- C3 Si1 Sn1 (R-3m): r2SCAN-L density of states within about 0.2 eV of the Fermi level 0.112 states/eV per atom